Relaxed structures from a DFT study of interstitial F at the Σ3 (111)[1-10] symmetric tilt grain boundary in diamond-cubic Si

They can include metastable forms and reference structures, such as a clean host or a free molecule. Learned potentials proposed many of the starting structures, and made any amorphous part.

A periodic cell (FSi180, charge +1), relaxed in r2SCAN:
181
Lattice="11.549 0 0 5.7745 10.0017 0 0 0 31.4711" pbc="T T T"
Si 3.857 1.121 1.169
Si 7.706 1.121 1.165
Si 11.557 1.121 1.165
Si 5.781 4.455 1.167
Si 9.632 4.456 1.165
Si 13.482 4.456 1.167
Si 7.706 7.789 1.169
Si 11.556 7.789 1.169
Si 15.406 7.788 1.167
Si 1.93 0.01 1.96
Si 5.779 0.01 1.96
Si 9.629 0.01 1.953
Si 3.854 3.344 1.96
Si 7.704 3.344 1.952
Si 11.553 3.344 1.953
Si 5.779 6.678 1.96
Si 9.629 6.678 1.96
Si 13.479 6.678 1.96
Si 1.935 0.009 4.314
Si 5.784 0.009 4.314
Si 9.634 0.011 4.303
Si 3.86 3.343 4.313
Si 7.711 3.343 4.303
Si 11.558 3.343 4.303
Si 5.784 6.677 4.314
Si 9.634 6.678 4.314
Si 13.484 6.677 4.314
Si 1.93 2.235 5.095
Si 5.787 2.235 5.095
Si 9.633 2.233 5.09
Si 3.858 5.567 5.102
Si 7.708 5.562 5.095
Si 11.557 5.563 5.095
Si 5.78 8.903 5.095
Si 9.633 8.9 5.105
Si 13.486 8.903 5.095
Si 1.929 2.229 7.449
Si 5.791 2.229 7.449
Si 9.635 2.229 7.443
Si 7.712 5.557 7.449
Si 11.557 5.557 7.449
Si 5.781 8.902 7.449
Si 13.488 8.902 7.449
Si 3.86 5.563 7.459
Si 9.634 8.896 7.462
Si 3.86 1.132 8.229
Si 7.716 1.123 8.244
Si 11.553 1.123 8.245
Si 9.634 4.446 8.245
Si 5.786 4.452 8.244
Si 13.482 4.452 8.244
Si 7.698 7.78 8.228
Si 11.57 7.781 8.229
Si 15.409 7.789 8.244
Si 3.861 1.135 10.576
Si 7.698 1.106 10.6
Si 11.575 1.104 10.601
Si 5.789 4.444 10.603
Si 13.48 4.445 10.603
Si 9.635 4.463 10.602
Si 7.689 7.769 10.575
Si 11.579 7.77 10.576
Si 15.409 7.786 10.602
Si 9.636 0.018 11.376
Si 3.86 3.343 11.378
Si 7.721 3.333 11.377
Si 11.549 3.332 11.377
Si 5.78 6.67 11.378
Si 9.635 6.693 11.391
Si 13.488 6.67 11.378
Si 7.73 9.995 11.393
Si 11.546 9.998 11.389
F 9.627 8.892 12.198
Si 9.634 0 13.734
Si 3.86 3.327 13.738
Si 7.71 3.334 13.735
Si 11.56 3.336 13.735
Si 5.791 6.672 13.738
Si 13.478 6.672 13.738
Si 1.908 0.016 13.761
Si 5.808 0.014 13.757
Si 9.634 6.641 13.759
Si 1.923 2.232 14.546
Si 5.793 2.23 14.544
Si 9.633 2.225 14.533
Si 7.708 5.548 14.544
Si 11.558 5.549 14.545
Si 3.859 5.559 14.526
Si 5.772 8.899 14.546
Si 9.631 8.895 14.508
Si 13.492 8.899 14.544
Si 1.93 2.232 16.916
Si 5.782 2.231 16.915
Si 9.63 2.23 16.908
Si 3.856 5.564 16.902
Si 7.706 5.563 16.915
Si 11.555 5.563 16.915
Si 5.779 8.899 16.916
Si 9.631 8.899 16.891
Si 13.481 8.899 16.915
Si 1.94 0.002 17.705
Si 5.777 0.002 17.705
Si 9.632 0.007 17.708
Si 3.858 3.342 17.704
Si 7.709 3.34 17.708
Si 11.556 3.34 17.708
Si 5.781 6.673 17.703
Si 9.633 6.682 17.705
Si 13.484 6.673 17.703
Si 1.927 0.009 20.056
Si 5.782 0.009 20.057
Si 9.629 0.01 20.061
Si 3.854 3.342 20.057
Si 7.706 3.341 20.06
Si 11.552 3.341 20.061
Si 5.779 6.675 20.057
Si 9.629 6.673 20.056
Si 13.479 6.675 20.057
Si 3.855 1.118 20.841
Si 7.705 1.119 20.847
Si 11.555 1.119 20.847
Si 5.78 4.452 20.843
Si 9.63 4.453 20.847
Si 13.479 4.452 20.843
Si 7.705 7.787 20.841
Si 11.555 7.787 20.841
Si 15.404 7.787 20.843
Si 3.854 1.119 23.197
Si 7.704 1.119 23.201
Si 11.553 1.119 23.201
Si 5.779 4.453 23.198
Si 9.629 4.452 23.201
Si 13.478 4.453 23.198
Si 7.704 7.787 23.196
Si 11.554 7.787 23.196
Si 15.403 7.787 23.198
Si 1.931 2.23 23.983
Si 5.78 2.23 23.983
Si 9.63 2.23 23.986
Si 3.855 5.564 23.982
Si 7.705 5.564 23.983
Si 11.555 5.564 23.983
Si 5.78 8.898 23.983
Si 9.63 8.898 23.98
Si 13.479 8.898 23.983
Si 1.93 2.23 26.338
Si 5.779 2.23 26.338
Si 9.629 2.23 26.341
Si 3.854 5.564 26.338
Si 7.704 5.564 26.338
Si 11.554 5.564 26.338
Si 5.779 8.898 26.338
Si 9.629 8.898 26.336
Si 13.478 8.898 26.338
Si 1.932 0.007 27.122
Si 5.78 0.007 27.122
Si 9.63 0.007 27.122
Si 3.856 3.341 27.122
Si 7.705 3.342 27.122
Si 11.556 3.342 27.122
Si 5.781 6.675 27.122
Si 9.63 6.676 27.122
Si 13.48 6.675 27.122
Si 1.929 0.007 29.475
Si 5.778 0.007 29.475
Si 9.628 0.007 29.475
Si 3.853 3.342 29.475
Si 7.703 3.342 29.475
Si 11.553 3.342 29.475
Si 5.778 6.676 29.475
Si 9.628 6.677 29.475
Si 13.477 6.676 29.475
Si 3.856 1.119 30.266
Si 7.705 1.118 30.263
Si 11.556 1.118 30.264
Si 5.78 4.453 30.265
Si 9.631 4.453 30.264
Si 13.481 4.453 30.265
Si 7.706 7.786 30.266
Si 11.556 7.786 30.266
Si 15.405 7.786 30.265

A periodic cell (FSi180, charge +1), relaxed in r2SCAN:
181
Lattice="11.549 0 0 5.7745 10.0017 0 0 0 31.4711" pbc="T T T"
Si 3.773 1.173 1.177
Si 7.623 1.172 1.176
Si 11.472 1.173 1.178
Si 5.697 4.506 1.177
Si 9.547 4.508 1.179
Si 13.397 4.508 1.178
Si 7.623 7.841 1.177
Si 11.472 7.841 1.177
Si 15.322 7.839 1.173
Si 1.848 0.061 1.963
Si 5.697 0.061 1.962
Si 9.547 0.057 1.958
Si 3.773 3.395 1.963
Si 7.622 3.394 1.961
Si 11.473 3.396 1.963
Si 5.698 6.728 1.96
Si 9.548 6.73 1.963
Si 13.398 6.729 1.961
Si 9.547 0.046 4.31
Si 1.848 0.054 4.317
Si 5.697 0.055 4.317
Si 3.773 3.388 4.317
Si 7.623 3.386 4.315
Si 11.473 3.389 4.317
Si 5.699 6.719 4.313
Si 9.548 6.723 4.317
Si 13.398 6.722 4.315
Si 1.848 2.276 5.098
Si 5.698 2.277 5.098
Si 9.548 2.267 5.085
Si 3.773 5.61 5.098
Si 7.624 5.609 5.096
Si 11.474 5.613 5.098
Si 5.699 8.94 5.094
Si 9.548 8.945 5.101
Si 13.395 8.943 5.099
Si 9.549 2.249 7.436
Si 5.699 8.929 7.45
Si 1.847 2.271 7.454
Si 5.699 2.272 7.455
Si 3.774 5.605 7.454
Si 7.626 5.599 7.452
Si 11.477 5.608 7.455
Si 9.547 8.942 7.458
Si 13.395 8.937 7.456
Si 11.475 1.147 8.23
Si 3.773 1.164 8.236
Si 7.621 1.156 8.237
Si 5.699 4.494 8.238
Si 9.555 4.469 8.2
Si 13.399 4.493 8.239
Si 7.626 7.822 8.237
Si 11.468 7.831 8.249
Si 15.32 7.826 8.238
Si 9.558 4.425 10.545
Si 7.621 1.147 10.595
Si 11.474 1.131 10.585
Si 3.775 1.173 10.592
Si 5.7 4.494 10.595
Si 13.4 4.489 10.595
Si 7.616 7.812 10.596
Si 11.478 7.825 10.613
Si 15.317 7.827 10.594
Si 9.547 6.65 11.294
Si 1.865 0.039 11.368
Si 9.544 0.04 11.393
Si 5.684 0.059 11.391
Si 11.491 3.348 11.37
Si 3.777 3.39 11.388
Si 7.621 3.372 11.372
Si 5.689 6.715 11.38
Si 13.399 6.71 11.384
Si 9.576 6.222 13.581
Si 1.803 0.062 13.721
Si 5.761 0.222 13.743
Si 11.52 3.26 13.723
Si 3.784 3.423 13.742
Si 7.667 3.398 13.727
Si 5.683 6.737 13.731
Si 13.367 6.728 13.734
Si 9.525 0.032 13.751
F 9.92 7.8 14.265
Si 11.554 5.434 14.531
Si 3.755 5.643 14.544
Si 1.901 2.258 14.561
Si 9.558 2.252 14.552
Si 5.739 2.394 14.563
Si 7.573 5.592 14.553
Si 5.684 8.945 14.567
Si 13.357 8.953 14.562
Si 9.567 9.454 14.719
Si 1.842 2.329 16.937
Si 5.716 2.346 16.939
Si 9.55 2.301 16.927
Si 3.771 5.649 16.919
Si 11.463 5.639 16.901
Si 7.634 5.657 16.923
Si 5.698 8.978 16.941
Si 13.387 8.977 16.936
Si 9.541 9.099 17.037
Si 9.542 0.084 17.723
Si 3.775 3.433 17.721
Si 7.645 3.439 17.726
Si 11.459 3.431 17.721
Si 5.697 6.754 17.713
Si 9.554 6.802 17.666
Si 13.39 6.751 17.705
Si 1.804 0.133 17.776
Si 5.734 0.138 17.766
Si 9.553 6.781 20.041
Si 1.832 0.105 20.116
Si 5.713 0.112 20.109
Si 9.546 0.087 20.079
Si 3.774 3.429 20.076
Si 7.633 3.433 20.079
Si 11.471 3.426 20.076
Si 5.7 6.755 20.07
Si 13.392 6.754 20.064
Si 9.553 4.556 20.846
Si 15.32 7.863 20.849
Si 3.773 1.211 20.869
Si 7.638 1.215 20.877
Si 11.456 1.21 20.879
Si 5.701 4.536 20.858
Si 13.396 4.536 20.857
Si 7.623 7.871 20.852
Si 11.476 7.877 20.852
Si 3.773 1.202 23.223
Si 7.63 1.204 23.228
Si 11.465 1.203 23.229
Si 5.699 4.532 23.215
Si 9.55 4.543 23.207
Si 13.396 4.532 23.214
Si 7.625 7.864 23.21
Si 11.472 7.867 23.21
Si 15.321 7.862 23.208
Si 1.846 2.311 24.001
Si 5.699 2.311 24.002
Si 9.548 2.321 24.006
Si 3.773 5.641 23.996
Si 7.623 5.644 23.997
Si 11.474 5.646 23.997
Si 5.697 8.974 23.992
Si 9.548 8.977 23.995
Si 13.399 8.977 23.993
Si 5.697 8.969 26.349
Si 1.847 2.303 26.356
Si 5.698 2.304 26.357
Si 9.547 2.309 26.359
Si 3.773 5.635 26.352
Si 7.623 5.637 26.353
Si 11.473 5.638 26.353
Si 9.547 8.97 26.351
Si 13.398 8.97 26.35
Si 1.847 0.078 27.132
Si 5.698 0.078 27.133
Si 9.548 0.081 27.13
Si 3.772 3.413 27.136
Si 7.622 3.415 27.139
Si 11.473 3.416 27.139
Si 5.698 6.746 27.133
Si 9.547 6.747 27.134
Si 13.398 6.747 27.134
Si 1.847 0.071 29.487
Si 5.698 0.071 29.487
Si 9.548 0.072 29.485
Si 3.773 3.406 29.489
Si 7.622 3.407 29.491
Si 11.473 3.407 29.491
Si 5.698 6.739 29.487
Si 9.547 6.74 29.489
Si 13.397 6.739 29.487
Si 3.773 1.181 30.272
Si 7.622 1.182 30.272
Si 11.472 1.182 30.273
Si 5.697 4.516 30.274
Si 9.547 4.517 30.275
Si 13.398 4.517 30.275
Si 7.622 7.85 30.273
Si 11.472 7.85 30.273
Si 15.322 7.85 30.27

A periodic cell (FSi180, charge +1), relaxed in r2SCAN:
181
Lattice="11.549 0 0 5.7745 10.0017 0 0 0 31.4711" pbc="T T T"
Si 3.852 1.345 1.206
Si 7.703 1.345 1.206
Si 11.552 1.346 1.208
Si 5.778 4.68 1.207
Si 9.629 4.679 1.206
Si 13.476 4.679 1.206
Si 7.703 8.015 1.206
Si 11.552 8.014 1.205
Si 15.401 8.015 1.206
Si 1.925 0.235 2.001
Si 5.775 0.234 1.996
Si 9.625 0.235 2.001
Si 3.849 3.568 1.995
Si 7.701 3.568 1.995
Si 11.549 3.568 2.001
Si 5.775 6.904 1.995
Si 9.625 6.903 1.996
Si 13.474 6.903 1.996
Si 5.78 0.234 4.35
Si 3.85 3.566 4.347
Si 7.71 3.566 4.347
Si 5.78 6.908 4.347
Si 9.63 6.902 4.35
Si 13.479 6.902 4.35
Si 1.928 0.236 4.356
Si 9.632 0.236 4.356
Si 11.554 3.566 4.355
Si 1.927 2.457 5.148
Si 5.778 2.462 5.125
Si 9.629 2.457 5.148
Si 3.856 5.79 5.126
Si 7.7 5.79 5.126
Si 11.553 5.792 5.137
Si 5.778 9.127 5.15
Si 9.628 9.126 5.137
Si 13.477 9.126 5.137
Si 1.907 2.44 7.507
Si 9.654 2.439 7.507
Si 5.78 2.458 7.477
Si 3.859 5.786 7.478
Si 7.702 5.786 7.477
Si 11.555 5.787 7.493
Si 5.78 9.149 7.508
Si 9.63 9.122 7.493
Si 13.48 9.122 7.493
Si 3.857 1.351 8.265
Si 7.703 1.351 8.265
Si 5.78 4.678 8.277
Si 9.623 4.677 8.265
Si 13.486 4.677 8.265
Si 7.7 8.007 8.265
Si 11.554 8.012 8.28
Si 15.408 8.008 8.266
Si 11.554 1.346 8.383
Si 3.879 1.335 10.617
Si 7.683 1.335 10.616
Si 5.781 4.672 10.638
Si 9.622 4.691 10.616
Si 13.489 4.692 10.617
Si 7.719 7.986 10.617
Si 11.555 8.006 10.638
Si 15.391 7.987 10.618
Si 11.556 1.335 10.821
Si 1.994 0.193 11.389
Si 5.781 0.23 11.428
Si 9.567 0.194 11.389
Si 3.851 3.56 11.422
Si 7.71 3.56 11.422
Si 11.555 3.636 11.39
Si 5.78 6.903 11.422
Si 9.63 6.896 11.428
Si 13.48 6.897 11.428
F 11.555 1.339 12.765
Si 1.955 0.212 13.763
Si 5.783 0.216 13.786
Si 9.611 0.213 13.763
Si 3.858 3.558 13.781
Si 7.708 3.559 13.781
Si 11.557 3.583 13.764
Si 5.783 6.894 13.781
Si 9.64 6.896 13.787
Si 13.475 6.896 13.787
Si 5.781 2.448 14.569
Si 1.935 2.452 14.571
Si 9.626 2.453 14.572
Si 3.855 5.784 14.569
Si 7.707 5.785 14.569
Si 11.556 5.786 14.586
Si 5.781 9.114 14.57
Si 9.633 9.116 14.585
Si 13.479 9.116 14.585
Si 1.935 2.458 16.941
Si 5.779 2.454 16.944
Si 9.622 2.458 16.941
Si 3.854 5.788 16.944
Si 7.704 5.788 16.944
Si 5.779 9.115 16.94
Si 11.553 5.795 16.953
Si 9.634 9.119 16.953
Si 13.473 9.119 16.953
Si 1.931 0.23 17.734
Si 5.781 0.231 17.747
Si 9.631 0.23 17.734
Si 3.857 3.565 17.742
Si 7.704 3.565 17.743
Si 11.556 3.564 17.734
Si 5.781 6.897 17.742
Si 9.63 6.898 17.747
Si 13.481 6.898 17.747
Si 1.927 0.232 20.088
Si 5.777 0.233 20.098
Si 9.628 0.232 20.089
Si 3.854 3.566 20.095
Si 7.7 3.566 20.095
Si 11.552 3.564 20.088
Si 5.777 6.897 20.095
Si 9.625 6.898 20.098
Si 13.479 6.898 20.098
Si 3.852 1.343 20.88
Si 7.705 1.343 20.88
Si 11.553 1.342 20.877
Si 5.779 4.676 20.884
Si 9.629 4.675 20.879
Si 13.477 4.675 20.88
Si 7.702 8.011 20.88
Si 11.553 8.01 20.88
Si 15.404 8.011 20.88
Si 3.851 1.343 23.235
Si 7.703 1.343 23.235
Si 11.552 1.342 23.233
Si 5.777 4.676 23.238
Si 9.627 4.676 23.235
Si 13.476 4.676 23.235
Si 7.701 8.011 23.235
Si 11.551 8.01 23.235
Si 15.402 8.011 23.235
Si 1.928 2.454 24.02
Si 5.778 2.453 24.02
Si 9.628 2.454 24.02
Si 3.853 5.788 24.02
Si 7.703 5.788 24.02
Si 11.553 5.787 24.02
Si 5.778 9.122 24.021
Si 9.627 9.122 24.02
Si 13.478 9.122 24.02
Si 1.927 2.454 26.376
Si 5.777 2.454 26.376
Si 9.627 2.454 26.376
Si 3.852 5.788 26.376
Si 7.702 5.788 26.376
Si 11.551 5.788 26.376
Si 5.777 9.122 26.376
Si 9.626 9.122 26.376
Si 13.476 9.122 26.376
Si 1.928 0.231 27.16
Si 5.778 0.231 27.16
Si 9.628 0.231 27.16
Si 3.853 3.565 27.16
Si 7.703 3.565 27.16
Si 11.553 3.565 27.16
Si 5.778 6.899 27.16
Si 9.628 6.899 27.16
Si 13.477 6.899 27.16
Si 1.925 0.232 29.514
Si 5.775 0.232 29.514
Si 9.625 0.232 29.514
Si 3.85 3.566 29.515
Si 7.7 3.566 29.514
Si 11.55 3.565 29.514
Si 5.775 6.9 29.515
Si 9.625 6.9 29.514
Si 13.474 6.9 29.514
Si 3.853 1.342 30.304
Si 7.703 1.342 30.304
Si 11.552 1.343 30.305
Si 5.778 4.676 30.305
Si 9.628 4.676 30.304
Si 13.477 4.676 30.304
Si 7.703 8.011 30.304
Si 11.552 8.01 30.303
Si 15.402 8.011 30.304

A periodic cell (FSi180, charge +1), relaxed in r2SCAN:
181
Lattice="11.549 0 0 5.7745 10.0017 0 0 0 31.4711" pbc="T T T"
Si 3.663 1.02 1.31
Si 7.512 1.02 1.316
Si 11.36 1.02 1.315
Si 5.588 4.354 1.317
Si 9.436 4.354 1.319
Si 13.286 4.354 1.317
Si 7.512 7.686 1.314
Si 11.361 7.687 1.317
Si 15.211 7.688 1.318
Si 3.66 3.241 2.104
Si 7.509 3.242 2.11
Si 11.358 3.242 2.108
Si 5.585 6.576 2.108
Si 9.434 6.576 2.108
Si 13.283 6.576 2.109
Si 7.51 9.911 2.096
Si 11.358 9.911 2.103
Si 15.208 9.911 2.107
Si 7.513 9.909 4.445
Si 3.663 3.239 4.456
Si 7.512 3.241 4.464
Si 11.362 3.24 4.461
Si 5.589 6.575 4.461
Si 9.437 6.575 4.461
Si 13.287 6.575 4.462
Si 11.361 9.91 4.455
Si 15.212 9.91 4.461
Si 1.737 2.126 5.238
Si 5.584 2.129 5.246
Si 3.662 5.46 5.242
Si 11.36 5.464 5.247
Si 5.592 8.801 5.238
Si 9.432 8.802 5.238
Si 13.282 8.801 5.242
Si 9.435 2.13 5.25
Si 7.511 5.464 5.25
Si 1.738 2.119 7.592
Si 5.585 2.126 7.602
Si 9.437 2.127 7.607
Si 3.664 5.462 7.596
Si 7.512 5.461 7.607
Si 11.361 5.46 7.603
Si 5.593 8.798 7.59
Si 9.431 8.799 7.591
Si 13.288 8.796 7.596
Si 3.661 1.016 8.395
Si 7.509 1.017 8.39
Si 11.364 1.016 8.389
Si 5.586 4.348 8.39
Si 13.289 4.34 8.37
Si 9.437 4.351 8.395
Si 7.513 7.687 8.389
Si 11.353 7.692 8.371
Si 15.22 7.69 8.367
Si 7.513 1.016 10.747
Si 11.35 1.008 10.748
Si 5.59 4.345 10.747
Si 13.272 4.318 10.72
Si 7.502 7.672 10.748
Si 11.33 7.681 10.721
Si 15.189 7.667 10.715
Si 3.659 1.01 10.757
Si 9.438 4.347 10.754
Si 3.661 3.241 11.539
Si 7.513 3.237 11.539
Si 11.361 3.227 11.539
Si 13.231 6.538 11.456
Si 5.583 6.566 11.532
Si 9.428 6.574 11.54
Si 7.504 9.9 11.54
Si 11.365 9.901 11.539
Si 15.205 9.903 11.532
F 14.999 7.561 13.191
Si 13.497 6.688 13.81
Si 3.674 3.211 13.901
Si 7.536 3.248 13.897
Si 11.395 3.288 13.896
Si 5.619 6.544 13.91
Si 9.498 6.567 13.897
Si 7.503 9.898 13.9
Si 11.345 9.921 13.901
Si 15.206 9.94 13.91
Si 11.483 5.53 14.646
Si 1.741 2.121 14.685
Si 5.605 2.134 14.688
Si 9.473 2.16 14.682
Si 3.703 5.39 14.746
Si 7.559 5.471 14.682
Si 5.587 8.792 14.693
Si 9.433 8.797 14.685
Si 13.245 8.862 14.749
Si 11.377 5.477 17.021
Si 1.743 2.132 17.061
Si 5.595 2.136 17.064
Si 9.448 2.147 17.054
Si 3.673 5.448 17.098
Si 7.53 5.468 17.054
Si 5.592 8.803 17.064
Si 9.439 8.804 17.061
Si 13.276 8.819 17.1
Si 11.374 3.258 17.845
Si 9.457 6.576 17.846
Si 3.668 3.23 17.876
Si 7.524 3.248 17.853
Si 5.604 6.576 17.854
Si 13.293 6.579 17.857
Si 7.515 9.911 17.859
Si 11.353 9.92 17.877
Si 15.221 9.923 17.855
Si 3.667 3.236 20.224
Si 7.519 3.246 20.207
Si 11.37 3.251 20.2
Si 5.597 6.579 20.207
Si 9.448 6.58 20.201
Si 13.293 6.581 20.208
Si 7.517 9.914 20.212
Si 11.358 9.918 20.225
Si 15.218 9.919 20.207
Si 3.661 1.02 21.013
Si 7.517 1.024 20.994
Si 11.368 1.028 20.992
Si 5.594 4.356 20.994
Si 9.444 4.358 20.989
Si 13.293 4.358 20.995
Si 7.522 7.689 20.992
Si 11.369 7.691 20.996
Si 15.221 7.693 20.988
Si 7.516 1.023 23.349
Si 11.366 1.024 23.348
Si 5.592 4.355 23.349
Si 9.442 4.356 23.346
Si 7.518 7.689 23.348
Si 15.217 7.691 23.345
Si 3.663 1.02 23.363
Si 13.29 4.356 23.351
Si 11.366 7.689 23.351
Si 1.74 2.135 24.138
Si 5.592 2.133 24.135
Si 9.441 2.134 24.132
Si 3.668 5.468 24.131
Si 7.517 5.466 24.132
Si 11.366 5.467 24.134
Si 5.593 8.802 24.129
Si 9.442 8.798 24.138
Si 13.293 8.801 24.131
Si 1.738 2.133 26.492
Si 5.59 2.132 26.49
Si 9.439 2.132 26.488
Si 3.664 5.466 26.486
Si 7.514 5.465 26.488
Si 11.364 5.466 26.489
Si 5.59 8.8 26.486
Si 9.439 8.798 26.492
Si 13.289 8.799 26.487
Si 3.666 3.244 27.271
Si 7.516 3.243 27.273
Si 11.364 3.244 27.274
Si 5.591 6.577 27.27
Si 9.44 6.575 27.274
Si 13.29 6.577 27.271
Si 7.515 9.91 27.272
Si 11.366 9.91 27.271
Si 15.215 9.911 27.271
Si 3.661 3.243 29.624
Si 7.511 3.242 29.626
Si 11.36 3.243 29.627
Si 5.586 6.576 29.624
Si 9.436 6.575 29.626
Si 13.286 6.576 29.625
Si 7.51 9.91 29.625
Si 11.362 9.909 29.624
Si 15.21 9.91 29.624
Si 3.665 1.019 30.41
Si 7.514 1.019 30.414
Si 11.363 1.019 30.413
Si 5.589 4.353 30.414
Si 9.438 4.352 30.417
Si 13.288 4.353 30.415
Si 7.514 7.686 30.413
Si 11.363 7.686 30.415
Si 15.213 7.687 30.415

A periodic cell (FSi180, charge +1), relaxed in r2SCAN:
181
Lattice="11.549 0 0 5.7745 10.0017 0 0 0 31.4711" pbc="T T T"
Si 3.851 1.113 1.188
Si 7.7 1.112 1.187
Si 11.55 1.112 1.187
Si 5.775 4.447 1.187
Si 9.625 4.447 1.187
Si 13.475 4.447 1.187
Si 7.7 7.781 1.187
Si 11.55 7.781 1.187
Si 15.4 7.78 1.187
Si 1.923 0.002 1.979
Si 5.772 0.001 1.979
Si 9.622 0.001 1.977
Si 3.848 3.335 1.979
Si 7.697 3.335 1.977
Si 11.547 3.335 1.977
Si 5.772 6.669 1.977
Si 9.622 6.67 1.977
Si 13.472 6.669 1.977
Si 1.927 0.001 4.333
Si 5.777 0.001 4.333
Si 9.627 0 4.33
Si 3.852 3.335 4.333
Si 7.701 3.334 4.33
Si 11.552 3.334 4.33
Si 5.777 6.669 4.33
Si 9.627 6.669 4.33
Si 13.477 6.669 4.33
Si 1.926 2.224 5.119
Si 5.775 2.224 5.119
Si 9.625 2.223 5.113
Si 3.851 5.558 5.118
Si 7.7 5.558 5.113
Si 11.551 5.558 5.113
Si 5.775 8.891 5.118
Si 9.625 8.892 5.119
Si 13.475 8.891 5.118
Si 1.927 2.221 7.475
Si 5.775 2.222 7.475
Si 9.626 2.221 7.467
Si 3.851 5.556 7.474
Si 7.7 5.556 7.467
Si 11.551 5.556 7.467
Si 5.776 8.889 7.474
Si 9.626 8.89 7.475
Si 13.476 8.889 7.474
Si 9.625 4.445 8.247
Si 3.851 1.111 8.265
Si 7.702 1.112 8.258
Si 11.548 1.112 8.258
Si 5.777 4.447 8.258
Si 13.473 4.447 8.258
Si 7.7 7.777 8.257
Si 11.55 7.777 8.258
Si 15.4 7.779 8.263
Si 3.85 1.109 10.623
Si 7.701 1.112 10.613
Si 11.547 1.111 10.613
Si 5.777 4.443 10.613
Si 9.624 4.443 10.598
Si 13.471 4.443 10.613
Si 7.701 7.774 10.613
Si 11.548 7.774 10.613
Si 15.399 7.777 10.621
Si 9.624 0.002 11.406
Si 3.85 3.34 11.401
Si 7.706 3.337 11.399
Si 11.543 3.337 11.399
Si 5.777 6.666 11.406
Si 9.625 6.659 11.399
Si 13.472 6.666 11.406
Si 7.693 9.997 11.4
Si 11.555 9.998 11.4
Si 3.85 3.335 13.75
Si 7.691 3.326 13.75
Si 11.557 3.326 13.75
Si 9.624 6.675 13.749
Si 7.695 9.997 13.749
Si 11.553 9.997 13.749
Si 9.624 0.002 13.762
Si 5.778 6.663 13.762
Si 13.47 6.663 13.762
Si 9.624 2.235 14.547
Si 3.849 5.556 14.548
Si 7.708 5.551 14.547
Si 11.539 5.551 14.547
Si 5.774 8.891 14.548
Si 13.473 8.891 14.548
Si 1.931 2.219 14.556
Si 5.768 2.219 14.556
Si 9.624 8.898 14.556
F 3.847 1.111 15.735
Si 1.927 2.225 16.914
Si 5.765 2.224 16.914
Si 9.621 2.24 16.923
Si 3.847 5.561 16.922
Si 7.706 5.557 16.924
Si 11.536 5.558 16.923
Si 5.772 8.896 16.922
Si 9.621 8.907 16.913
Si 13.471 8.896 16.922
Si 1.919 0 17.722
Si 5.778 0 17.722
Si 9.623 0.007 17.709
Si 3.848 3.34 17.722
Si 7.689 3.332 17.721
Si 11.555 3.332 17.722
Si 5.776 6.668 17.709
Si 9.622 6.682 17.721
Si 13.469 6.668 17.709
Si 1.914 0.003 20.071
Si 5.776 0.002 20.071
Si 9.62 0.008 20.065
Si 3.845 3.347 20.071
Si 7.701 3.344 20.072
Si 11.537 3.344 20.072
Si 5.772 6.673 20.065
Si 9.62 6.667 20.072
Si 13.467 6.673 20.065
Si 3.846 1.116 20.85
Si 7.697 1.118 20.859
Si 11.543 1.118 20.859
Si 5.773 4.45 20.859
Si 9.62 4.45 20.874
Si 13.467 4.45 20.859
Si 7.697 7.781 20.859
Si 11.544 7.781 20.859
Si 15.395 7.784 20.851
Si 3.846 1.116 23.207
Si 7.698 1.117 23.214
Si 11.543 1.117 23.214
Si 9.62 4.45 23.225
Si 5.772 4.451 23.214
Si 13.469 4.451 23.214
Si 7.695 7.782 23.214
Si 11.546 7.782 23.214
Si 15.395 7.784 23.208
Si 1.923 2.226 23.997
Si 5.771 2.226 23.997
Si 9.621 2.226 24.005
Si 3.847 5.561 23.998
Si 7.696 5.561 24.005
Si 11.547 5.561 24.005
Si 5.771 8.894 23.998
Si 9.622 8.895 23.997
Si 13.472 8.894 23.998
Si 1.922 2.225 26.353
Si 5.772 2.225 26.353
Si 9.621 2.225 26.359
Si 3.847 5.56 26.354
Si 7.696 5.56 26.359
Si 11.547 5.56 26.359
Si 5.771 8.893 26.354
Si 9.621 8.893 26.353
Si 13.472 8.893 26.354
Si 1.924 0.002 27.139
Si 5.774 0.002 27.139
Si 9.623 0.002 27.142
Si 3.849 3.336 27.139
Si 7.698 3.336 27.142
Si 11.549 3.336 27.142
Si 5.773 6.671 27.142
Si 9.623 6.671 27.142
Si 13.474 6.671 27.142
Si 1.922 0.001 29.493
Si 5.771 0.001 29.493
Si 9.621 0.001 29.495
Si 3.846 3.335 29.493
Si 7.695 3.335 29.495
Si 11.546 3.335 29.495
Si 5.771 6.669 29.495
Si 9.621 6.67 29.495
Si 13.471 6.669 29.495
Si 3.85 1.112 30.285
Si 7.699 1.111 30.285
Si 11.549 1.111 30.285
Si 5.774 4.446 30.285
Si 9.624 4.446 30.285
Si 13.474 4.446 30.285
Si 7.699 7.78 30.285
Si 11.549 7.78 30.285
Si 15.399 7.78 30.285
